First-principles data

Within r2SCAN molecular dynamics, one impact of a neutral 25 eV He atom on bare W(100) (incident along the normal, on a line that passes 1.29 Å from W at the top and 1.64 Å from W at the top, slab at 0 K, depths below the host's highest atom, negative above it) (remark: one trajectory, not a mean) is found to have a slab kinetic energy at 12.5 fs of 0.19 eV, a slab kinetic energy at 15.2 fs of 0.71 eV, a slab kinetic energy at 27.4 fs of 1.32 eV, a slab kinetic energy at 37.4 fs of 2.25 eV, a slab kinetic energy at 38.9 fs of 2.70 eV and a slab kinetic energy at 50 fs of 2.89 eV.
initially bare anatase TiO2(101), after replacing 0.9 O per nm² by S (1.16 nm² cell) was studied in r2SCAN+rVV10, where its ΔE_vac vs. the unmodified surface (referenced to the potential deep in the slab) equals 0.18 eV.